| Formula | Case | Method | Remark | Result |
|---|---|---|---|---|
| N(CH3)2 elimination from Mo((CH3)3CN)2(N(CH3)2)2* to Mo((CH3)3CN)2(N(CH3)2)* + N(CH3)2* on Mo(321) with a CH3 precoverage of 5.4 per nm² | 1.67 nm² cell | harmonic transition-state theory on r²SCAN+rVV10//rev-vdW-DF2 | the same calculation in rev-vdW-DF2 missed its lab check on clean surfaces' barriers; the layer rearranges into a higher form than its reference, and a lower one may exist; an adsorbed state may be short-lived; the barrier may be far too high, as the path may not begin at the reactant's lowest pose; the saddle has no imaginary mode on a rigid slab; the search may have missed a lower arrangement of the layer; may be too fast, as any rise to the separated fragments isn't counted | log10 k_fwd (s⁻¹) at 200 °C 4.8; log10 k_fwd (s⁻¹) at 300 °C 6.2; log10 k_fwd (s⁻¹) at 400 °C 7.1 |
| the reaction SiH3Cl* → SiH2Cl* + H* on Si-terminated PtSi(011) (axes b < a < c) precovered with 5.1 F per nm² | 1.58 nm² cell | harmonic transition-state theory on optB88-vdW//rev-vdW-DF2 | the same calculation in rev-vdW-DF2 missed its lab check on clean surfaces' barriers | log10 k_fwd (s⁻¹) at 200 °C 4.7; log10 k_fwd (s⁻¹) at 300 °C 6.1; log10 k_fwd (s⁻¹) at 400 °C 7.1 |
| reaction Rh(cod)(Cp)* → Rh(cyclo[CCH2CH2CHCHCH2CH2CH])(Cp)* + H* on Rh(211) precovered with 1.1 (Cp) per nm² | 1.78 nm² cell, cod: 1,5-cyclooctadiene | harmonic transition-state theory on optB88-vdW//rev-vdW-DF2 | the same calculation in rev-vdW-DF2 missed its lab check on clean surfaces' barriers; an adsorbate's ring lies on the surface, and has nearly left its metal; may be too fast, as any rise to the separated fragments isn't counted | log10 k_fwd (s⁻¹) at 200 °C 5.0; log10 k_fwd (s⁻¹) at 300 °C 6.4; log10 k_fwd (s⁻¹) at 400 °C 7.4 |
| the reaction SiH3Cl* → SiH3* + Cl* on Co/Si-terminated CoSi(100) precovered with 3.4 CH2CHCH2 per nm² | 1.17 nm² cell | harmonic transition-state theory on RPBE//rev-vdW-DF2 | the layer rearranges into a higher form than its reference, and a lower one may exist; it may split as it lands; the reactant is unbound in this method, so this means little | log10 k_fwd (s⁻¹) at 200 °C 3.8; log10 k_fwd (s⁻¹) at 300 °C 5.3; log10 k_fwd (s⁻¹) at 400 °C 6.4 |
| decomposition of chemisorbed or physisorbed CH2C(C)CC to surface-bound CHC(C)CC and H on Al/Ru-terminated RuAl(110) | - | harmonic transition-state theory on rev-vdW-DF2 | this method missed its lab check on barriers | log10 k_fwd (s⁻¹) at 200 °C 3.4; log10 k_fwd (s⁻¹) at 300 °C 5.1; log10 k_fwd (s⁻¹) at 400 °C 6.2; log₁₀(k_−1/s⁻¹), reverse step, per site with θ = 1 for each reacting adsorbate, T = 300 °C 9.3 |
| elementary step MoI4(ads) + H(ads) → MoI3(ads) + HI(ads) on tetragonal MoSi2(110) (Mo/Si termination) | - | harmonic transition-state theory on r²SCAN+rVV10//rev-vdW-DF2 | the same calculation in rev-vdW-DF2 missed its lab check on barriers; no saddle, and the path may rise further | log10 of the forward reaction rate per site in s⁻¹ at unit coverages and 200 °C -5.0; log10 of the forward reaction rate per site in s⁻¹ at unit coverages and 300 °C -1.6; log10 of the forward reaction rate per site in s⁻¹ at unit coverages and 400 °C 0.7; log₁₀(k_−1/s⁻¹), reverse step, per site with θ = 1 for each reacting adsorbate, T = 300 °C 13.1 |
| Si3H8* dissociation into SiH3SiHSiH3* and H* on Si-terminated TaSi2(10-12) with 7.9 preadsorbed Br atoms per nm² | 1.53 nm² cell | harmonic transition-state theory on optB88-vdW//rev-vdW-DF2 | the same calculation in rev-vdW-DF2 missed its lab check on clean surfaces' barriers; the surface itself rearranges; an adsorbed state may be short-lived; it may split as it lands; the layer has a lower arrangement that the search missed; the layer rearranges into a higher form than its reference, and a lower one may exist; may include a further rebuilding of the surface; only an estimate, as no saddle converged | log10 k_fwd (s⁻¹) at 200 °C -8.6; log10 k_fwd (s⁻¹) at 300 °C -5.1; log10 k_fwd (s⁻¹) at 400 °C -2.6 |
| reaction Ru(hfac)2(CO)2* → Ru(hfac)2(CO)* + CO* on Ru(0001) precovered with 13.2 Al per nm² | 1.59 nm² cell, hfac: hexafluoroacetylacetonate | harmonic transition-state theory on RPBE//rev-vdW-DF2 | the surface itself rearranges; an adsorbed state may be short-lived; the search may have missed a lower arrangement of the layer; may be too fast, as any rise to the separated fragments isn't counted | log10 k_fwd (s⁻¹) at 200 °C 8.0; log10 k_fwd (s⁻¹) at 300 °C 8.8; log10 k_fwd (s⁻¹) at 400 °C 9.3 |
| the reaction Ir(cyclo[CH2CH2CHCHCH2CHCHCH])* → Ir* + cyclo[CH2CH2CHCHCH2CHCHCH]* on Ir(100) | - | harmonic transition-state theory on r²SCAN+rVV10//rev-vdW-DF2 | the same calculation in rev-vdW-DF2 missed its lab check on barriers; DFT didn't follow the whole path | log10 k_fwd (s⁻¹) at 200 °C 1.3; log10 k_fwd (s⁻¹) at 300 °C 3.2; log10 k_fwd (s⁻¹) at 400 °C 4.5; log₁₀(k_−1/s⁻¹), reverse step, per site with θ = 1 for each reacting adsorbate, T = 300 °C 1.8 |
| surface reaction Si2Cl6(ads) → 2 SiCl3(ads) on Si-terminated NbSi2(10-12) with 6.5 CH3 per nm² coadsorbed | 1.53 nm² cell | harmonic transition-state theory on RPBE//rev-vdW-DF2 | the surface itself rearranges; the layer rearranges into a higher form than its reference, and a lower one may exist; may include a further rebuilding of the surface; may be too fast, as any rise to the separated fragments isn't counted; further bonds break past the saddle; the reactant is unbound in this method, so this means little | log10 k_fwd (s⁻¹) at 200 °C -23.9; log10 k_fwd (s⁻¹) at 300 °C -17.6; log10 k_fwd (s⁻¹) at 400 °C -13.1 |
| bond scission step AlI3* → AlI2* + I* on the Al/Rh-terminated (110) facet of RhAl at an initial coverage of 11.9 F* per nm² | 1.01 nm² cell | harmonic transition-state theory on rev-vdW-DF2 | this method missed its lab check on clean surfaces' barriers; the surface itself rearranges; the layer rearranges into a lower form than its reference; an adsorbed state may be short-lived; it may split as it lands; the layer has a lower arrangement that the search missed; the saddle has no imaginary mode on a rigid slab; counts from the reactant's rearranged layer; may include a further rebuilding of the surface; may be too fast, as any rise to the separated fragments isn't counted | log10 k_fwd (s⁻¹) at 200 °C 11.6; log10 k_fwd (s⁻¹) at 300 °C 11.8; log10 k_fwd (s⁻¹) at 400 °C 11.9 |
| elementary step IrCl(CO)3* → Ir(CO)3* + Cl* on IrAl(110) (Al/Ir termination) precovered with 5.9 Cl nm⁻² | 1.02 nm² cell | harmonic transition-state theory on RPBE//rev-vdW-DF2 | the layer rearranges into a higher form than its reference, and a lower one may exist; an adsorbed state may be short-lived; the barrier may be far too high, as the top wasn't joined to the reactant; no saddle, as the path falls straight to the products; may be too fast, as any rise to the separated fragments isn't counted; the reactant is unbound in this method, so this means little | log10 k_fwd (s⁻¹) at 200 °C 8.3; log10 k_fwd (s⁻¹) at 300 °C 9.2; log10 k_fwd (s⁻¹) at 400 °C 9.8 |
| elementary step CH* → C* + H* on Ti5Si3(0001) (Si/Ti-terminated) | - | harmonic transition-state theory on r²SCAN+rVV10//rev-vdW-DF2 | the same calculation in rev-vdW-DF2 missed its lab check on barriers; run without spin, with rev-vdW-DF2's change with spin added; the program warned about an electronic state | log10 k_fwd (s⁻¹) at 200 °C 3.7; log10 k_fwd (s⁻¹) at 300 °C 5.3; log10 k_fwd (s⁻¹) at 400 °C 6.4 |
| splitting of Al(C2H5)2* into Al(C2H5)* and C2H5* on the Ni2Al3(10-11) surface with aluminum as the outermost layer | - | harmonic transition-state theory on RPBE//rev-vdW-DF2 | the saddle has no imaginary mode on a rigid slab | log10 k_fwd (s⁻¹) at 200 °C 12.4; log10 k_fwd (s⁻¹) at 300 °C 12.4; log10 k_fwd (s⁻¹) at 400 °C 12.4; log₁₀(k_−1/s⁻¹), reverse step, per site with θ = 1 for each reacting adsorbate, T = 300 °C 5.1 |
| reaction Ni(Me-amd)* → Ni* + Me-amd* on Al-terminated NiAl(100) | Me-amd: N,N'-dimethylacetamidinate | harmonic transition-state theory on rev-vdW-DF2 | this method missed its lab check on barriers; an earlier saddle may be higher | log10 k_fwd (s⁻¹) at 200 °C 7.6; log10 k_fwd (s⁻¹) at 300 °C 8.6; log10 k_fwd (s⁻¹) at 400 °C 9.3; log₁₀(k_−1/s⁻¹), reverse step, per site with θ = 1 for each reacting adsorbate, T = 300 °C 6.3 |
| Mo(NH2)(HI)I3* → Mo(NH2)I3* + HI* on the Mo/N-terminated β-Mo2N(001) surface | - | harmonic transition-state theory on rev-vdW-DF2 | this method missed its lab check on barriers; the program warned about an electronic state; only an estimate, as no saddle converged | log10 k_fwd (s⁻¹) at 200 °C 10.8; log10 k_fwd (s⁻¹) at 300 °C 11.1; log10 k_fwd (s⁻¹) at 400 °C 11.3 |
| the reaction WCl5* + Si* → WCl4* + SiCl* on Si-terminated tetragonal WSi2(112) precovered with 14.5 Si per nm² | 1.24 nm² cell | harmonic transition-state theory on RPBE//rev-vdW-DF2 | the barrier may be too high, as the path starts above the reactants' lowest state; the surface itself rearranges; the search may have missed a lower arrangement of the layer; the path may rise further; only an estimate, as no saddle converged; further bonds break past the saddle | log10 of the forward reaction rate per site in s⁻¹ at unit coverages and 200 °C -7.2; log10 of the forward reaction rate per site in s⁻¹ at unit coverages and 300 °C -3.8; log10 of the forward reaction rate per site in s⁻¹ at unit coverages and 400 °C -1.3 |
| reaction Al(CH3CH(CH2)CH3)2(Me-amd)* → Al(CH3CH(CH2)CH3)2* + Me-amd* on Al/Cu-terminated θ-CuAl2(101) | Me-amd: N,N'-dimethylacetamidinate | harmonic transition-state theory on r²SCAN+rVV10//rev-vdW-DF2 | the same calculation in rev-vdW-DF2 missed its lab check on barriers | log10 k_fwd (s⁻¹) at 200 °C 10.5; log10 k_fwd (s⁻¹) at 300 °C 11.1; log10 k_fwd (s⁻¹) at 400 °C 11.5; log₁₀(k_−1/s⁻¹), reverse step, per site with θ = 1 for each reacting adsorbate, T = 300 °C 10.7; log10 of the reactive sticking coefficient at 300 °C 0.0 |
| surface reaction ZrCl2* → ZrCl* + Cl* on aluminum-terminated D023-ZrAl3(110) | - | harmonic transition-state theory on rev-vdW-DF2 | this method missed its lab check on barriers | log10 k_fwd (s⁻¹) at 200 °C 5.1; log10 k_fwd (s⁻¹) at 300 °C 6.4; log10 k_fwd (s⁻¹) at 400 °C 7.3; log₁₀(k_−1/s⁻¹), reverse step, per site with θ = 1 for each reacting adsorbate, T = 300 °C 7.6 |
| elementary step Al(C2H5)3* → Al(C2H5)2* + C2H5* over the Al termination of Al3Ti(110) in the presence of preadsorbed chlorine (10.0 atoms/nm²) | 1.4 nm² cell | harmonic transition-state theory on optB88-vdW//rev-vdW-DF2 | the same calculation in rev-vdW-DF2 missed its lab check on clean surfaces' barriers; the surface itself rearranges; the layer has a lower arrangement that the search missed; may include a further rebuilding of the surface; no saddle was found on the path; may be too fast, as any rise to the separated fragments isn't counted | log10 k_fwd (s⁻¹) at 200 °C 7.9; log10 k_fwd (s⁻¹) at 300 °C 9.2; log10 k_fwd (s⁻¹) at 400 °C 10.1 |
| reaction Si3H8* + F* → SiH3SiH2SiH2* + HF* on Si-terminated IrSi(011) (axes b < a < c) precovered with 5.1 F per nm² | 1.57 nm² cell | harmonic transition-state theory on r²SCAN+rVV10//rev-vdW-DF2 | the same calculation in rev-vdW-DF2 missed its lab check on clean surfaces' barriers; an adsorbed state may be short-lived; it may split as it lands; the surface itself rearranges; the layer rearranges into a higher form than its reference, and a lower one may exist; the barrier may be too high, as the path starts above the reactants' lowest state; only an estimate, as no saddle converged; further bonds break past the saddle | log10 of the forward reaction rate per site in s⁻¹ at unit coverages and 200 °C 5.8; log10 of the forward reaction rate per site in s⁻¹ at unit coverages and 300 °C 6.8; log10 of the forward reaction rate per site in s⁻¹ at unit coverages and 400 °C 7.5 |
| the reaction Al(CH3)3* → Al(CH3)2* + CH3* on Al-terminated Al3Ta(110) precovered with 3.6 N(CH3)2 per nm² | 1.4 nm² cell | harmonic transition-state theory on RPBE//rev-vdW-DF2 | it may split as it lands; the saddle has no imaginary mode on a rigid slab; the layer rearranges into a higher form than its reference, and a lower one may exist; the barrier may be too low, as DFT didn't follow the whole path; the saddle is mainly another motion than the bond's breaking; the reactant is unbound in this method, so this means little | log10 k_fwd (s⁻¹) at 200 °C -6.5; log10 k_fwd (s⁻¹) at 300 °C -3.7; log10 k_fwd (s⁻¹) at 400 °C -1.7 |
| splitting of an adsorbed SiH2SiH2 molecule into 2 SiH2 adspecies on Co/Si-terminated CoSi2(110) | - | harmonic transition-state theory on rev-vdW-DF2 | this method missed its lab check on barriers; the saddle has no imaginary mode on a rigid slab; the barrier may be far too high, as the path may not begin at the reactant's lowest pose | log10 k_fwd (s⁻¹) at 200 °C 3.0; log10 k_fwd (s⁻¹) at 300 °C 4.8; log10 k_fwd (s⁻¹) at 400 °C 6.1; log₁₀(k_−1/s⁻¹), reverse step, per site with θ = 1 for each reacting adsorbate, T = 300 °C 8.2 |
| chlorine loss from adsorbed SiHCl (SiHCl* → SiH* + Cl*) on the Ni/Si-terminated NiSi(010) slab with bulk axes b < a < c | - | harmonic transition-state theory on optB88-vdW//rev-vdW-DF2 | the same calculation in rev-vdW-DF2 missed its lab check on barriers; the saddle is mainly another motion than the bond's breaking | log10 k_fwd (s⁻¹) at 200 °C 8.7; log10 k_fwd (s⁻¹) at 300 °C 9.4; log10 k_fwd (s⁻¹) at 400 °C 10.0; log₁₀(k_−1/s⁻¹), reverse step, per site with θ = 1 for each reacting adsorbate, T = 300 °C 7.6 |
| elementary step COH* → OH* + C* on HfN(100) with mixed Hf/N termination | - | harmonic transition-state theory on optB88-vdW//rev-vdW-DF2 | the same calculation in rev-vdW-DF2 missed its lab check on barriers | log10 k_fwd (s⁻¹) at 200 °C 12.7; log10 k_fwd (s⁻¹) at 300 °C 12.8; log10 k_fwd (s⁻¹) at 400 °C 12.8; log₁₀(k_−1/s⁻¹), reverse step, per site with θ = 1 for each reacting adsorbate, T = 300 °C -5.2 |
| the reaction ZrI4* + SiCl3* → ZrI3* + SiCl3I* on Si-terminated ZrSi2(021) (axes c < a < b) | - | harmonic transition-state theory on RPBE//rev-vdW-DF2 | only an estimate, as no saddle converged | log10 of the forward reaction rate per site in s⁻¹ at unit coverages and 200 °C -1.6; log10 of the forward reaction rate per site in s⁻¹ at unit coverages and 300 °C 0.8; log10 of the forward reaction rate per site in s⁻¹ at unit coverages and 400 °C 2.5; log₁₀(k_−1/s⁻¹), reverse step, per site with θ = 1 for each reacting adsorbate, T = 300 °C 6.9 |
| reaction hfac* + HI* → Hhfac* + I* on Cu(111) | Hhfac: hexafluoroacetylacetone (enol), hfac: hexafluoroacetylacetonate | harmonic transition-state theory on optB88-vdW//rev-vdW-DF2 | the same calculation in rev-vdW-DF2 missed its lab check on barriers; the path may rise further; only an estimate, as no saddle converged | log10 of the forward reaction rate per site in s⁻¹ at unit coverages and 200 °C 10.9; log10 of the forward reaction rate per site in s⁻¹ at unit coverages and 300 °C 11.2; log10 of the forward reaction rate per site in s⁻¹ at unit coverages and 400 °C 11.4; log₁₀(k_−1/s⁻¹), reverse step, per site with θ = 1 for each reacting adsorbate, T = 300 °C 1.0 |
| bond scission in adsorbed Ti(CH3) yielding Ti(CH2)* + H* on the Si/Ti-terminated (131) plane of the C54 polymorph of TiSi2 (Miller indices for a < b < c) | - | harmonic transition-state theory on optB88-vdW//rev-vdW-DF2 | the same calculation in rev-vdW-DF2 missed its lab check on barriers | log10 k_fwd (s⁻¹) at 200 °C 2.4; log10 k_fwd (s⁻¹) at 300 °C 4.2; log10 k_fwd (s⁻¹) at 400 °C 5.4; log₁₀(k_−1/s⁻¹), reverse step, per site with θ = 1 for each reacting adsorbate, T = 300 °C 9.3 |
| the reaction SiH2I2* → SiH2I* + I* on Si-terminated Mo3Si(110) precovered with 8.9 Si per nm² | 1.35 nm² cell | harmonic transition-state theory on r²SCAN+rVV10//rev-vdW-DF2 | the same calculation in rev-vdW-DF2 missed its lab check on clean surfaces' barriers; DFT didn't follow the whole path | log10 k_fwd (s⁻¹) at 200 °C 8.6; log10 k_fwd (s⁻¹) at 300 °C 9.1; log10 k_fwd (s⁻¹) at 400 °C 9.5; log₁₀(k_−1/s⁻¹), reverse step, per site with θ = 1 for each reacting adsorbate, T = 300 °C -1.0; log10 of the reactive sticking coefficient at 300 °C -2.3 |
| the reaction SiCl2OC(CH3)(CHC(CH3)(O))* → SiClOC(CH3)(CHC(CH3)(O))* + Cl* on Sc/Si-terminated ScSi(010) (axes c < a < b) | - | harmonic transition-state theory on rev-vdW-DF2 | this method missed its lab check on barriers | log10 k_fwd (s⁻¹) at 200 °C 11.8; log10 k_fwd (s⁻¹) at 300 °C 12.0; log10 k_fwd (s⁻¹) at 400 °C 12.2; log₁₀(k_−1/s⁻¹), reverse step, per site with θ = 1 for each reacting adsorbate, T = 300 °C 1.9 |
| dissociation of adsorbed CH3NH into adsorbed CH3N and H on Pt(111) | - | harmonic transition-state theory on RPBE//rev-vdW-DF2 | - | log10 k_fwd (s⁻¹) at 200 °C 2.3; log10 k_fwd (s⁻¹) at 300 °C 4.3; log10 k_fwd (s⁻¹) at 400 °C 5.7; log₁₀(k_−1/s⁻¹), reverse step, per site with θ = 1 for each reacting adsorbate, T = 300 °C 1.2 |
| the reaction AlH(CH3)* → AlH* + CH3* on Al/Cu-terminated η2-CuAl(001) (axes b < c < a) | - | harmonic transition-state theory on rev-vdW-DF2 | this method missed its lab check on barriers; the barrier may be too low, as DFT didn't follow the whole path | log10 k_fwd (s⁻¹) at 200 °C 4.4; log10 k_fwd (s⁻¹) at 300 °C 5.7; log10 k_fwd (s⁻¹) at 400 °C 6.7; log₁₀(k_−1/s⁻¹), reverse step, per site with θ = 1 for each reacting adsorbate, T = 300 °C 6.2 |